When an O atom (neighbours Ga at 1.83 Å (which has 4 O), Zn at 1.90 Å (3 O), In at 2.10 Å (5 O); 2.88 Å from the defect) at an O vacancy (charge +2; the missing O was bonded to 2 Ga and 1 Zn; nearest metals Ga at 2.5 Å, Ga at 2.9 Å, Zn at 3.0 Å, Ga at 3.6 Å and In at 3.8 Å) in low-density a-InGaZnO4 model with ρ = 4.75 g·cm⁻³ is calculated with LAK on r2SCAN geometries (remark: such values missed their lab check; a learned potential made the glass), the ¹⁷O quadrupole coupling C_Q (eQV_zz/h) is 5.58 MHz and the electric-field-gradient (EFG) asymmetry η is 0.57.
When an O atom (bonded to 3 Ga; 3.97 Å from the defect) at interstitial H (charge -1; as H on metal; nearest metals Zn at 1.5 Å, Ga at 2.1 Å, In at 3.3 Å, Zn at 3.4 Å and Ga at 3.5 Å) in amorphous In-Ga-Zn oxide (In:Ga:Zn = 1:2:1) is calculated with LAK on r2SCAN geometries (remark: such values missed their lab check; a learned potential made the glass; usually not the lowest form at this charge; includes a lasting rearrangement of the glass), the ¹⁷O quadrupole coupling C_Q (eQV_zz/h) is 5.43 MHz.
We ran r2SCAN on an O atom (bonded to 3 In and 1 Zn; 2.48 Å from the defect) at interstitial H (charge +1; as a hydroxyl; nearest metals In at 2.5 Å, In at 2.7 Å, In at 2.7 Å, In at 2.7 Å and Zn at 2.7 Å) in In-Ga-Zn oxide (amorphous, 2:2:1 metal atomic ratio) (remark: such values missed their lab check; a learned potential made the glass; includes a lasting rearrangement of the glass) and found that its ¹⁷O quadrupole coupling C_Q (eQV_zz/h) is 1.42 MHz and its electric-field-gradient (EFG) asymmetry η is 0.54.
When an O atom (bonded to 2 In and 2 Zn at 1.95 to 2.22 Å) in In-Ga-Zn oxide (amorphous, 3:1:2 metal atomic ratio) (defect-free, quenched sample 6) is calculated with r2SCAN (remark: such values missed their lab check; a learned potential made the glass; the sign means little, as η is near 1), the ¹⁷O quadrupole coupling C_Q (eQV_zz/h) is 1.61 MHz and the electric-field-gradient (EFG) asymmetry η is 0.97.
We ran HSE06 on r2SCAN geometries on an O atom (bonded to 2 In and 2 Zn; 2.27 Å from the defect) at an O vacancy holding two H (charge +2; as one H on metal and a hydroxyl; the missing O was bonded to 3 In and 1 Ga; nearest metals Ga at 1.8 Å, In at 2.3 Å, In at 2.5 Å, In at 2.5 Å and Ga at 3.6 Å) in In-Ga-Zn oxide (amorphous, 2:1:2 metal atomic ratio) (remark: such values missed their lab check; a learned potential made the glass) and found that its ¹⁷O quadrupole coupling C_Q (eQV_zz/h) is -2.92 MHz.
When an O atom (bonded to 3 In and 1 Zn; 2.65 Å from the defect) at an O vacancy (charge 0; the missing O was bonded to 1 In and 3 Zn; nearest metals In at 1.5 Å, Zn at 1.5 Å, Zn at 2.4 Å, Zn at 2.9 Å and In at 3.5 Å) in amorphous In-Ga-Zn oxide (In:Ga:Zn = 5:1:6) is calculated with HSE06 on r2SCAN geometries (remark: such values missed their lab check; a learned potential made the glass; it may ionize in a larger cell; the sign means little, as η is near 1), the ¹⁷O quadrupole coupling C_Q (eQV_zz/h) is 1.78 MHz.
We ran r2SCAN on an O atom (bonded to 2 Ga and 1 Zn; 2.76 Å from the defect) at interstitial H (charge -1; as H on metal; nearest metals Ga at 1.5 Å, Zn at 2.5 Å, In at 2.5 Å, Ga at 3.0 Å and Zn at 3.4 Å) in In-Ga-Zn oxide (amorphous, 1:3:2 metal atomic ratio) (remark: such values missed their lab check; a learned potential made the glass; usually not the lowest form at this charge) and found that its ¹⁷O quadrupole coupling C_Q (eQV_zz/h) is 5.71 MHz and its electric-field-gradient (EFG) asymmetry η is 0.44.
We ran LAK on r2SCAN geometries on an O atom (bonded to 1 In and 3 Ga; 3.35 Å from the defect) at interstitial H (charge +1; as a hydroxyl; nearest metals Ga at 2.4 Å, In at 2.4 Å, Zn at 2.5 Å, Ga at 2.6 Å and Ga at 2.9 Å) in In-Ga-Zn oxide (amorphous, 2:3:1 metal atomic ratio) (remark: such values missed their lab check; a learned potential made the glass) and found that its ¹⁷O quadrupole coupling C_Q (eQV_zz/h) is 3.36 MHz.